1. w-aluminum nitride, scandium–vacancy complex (Sc(Al)–V(Al)), charge -2, spin 1/2, about C1 symmetry, nucleus: Al with 4 N at 1.88 to 1.90 Å, 4.6 Å from the atom with the most spin: r²SCAN on HSE06 geometries (remark: the isotropic part lacks core polarization) ²⁷Al isotropic hyperfine coupling constant 6.11 MHz, ²⁷Al anisotropic hyperfine constant b (A∥ = a + 2b) 1.14 MHz